According to r2SCAN, LiSc2O3 (Immm, orthorhombic) has an E_form of -3.20 eV atom⁻¹. According to r2SCAN, ZrAs (zirconium monoarsenide) (Fm-3m, cubic) has a modulus of elasticity in shear of 68 GPa and a Young modulus of 173 GPa.